1. Rh2 S7 Ta2 Te1, two-dimensional structure: PBE ΔE$_{mix}$ vs. isostructural 2D TaRhTe$_{4}$ and 2D TaRhS$_{4}$ -36.46 meV/atom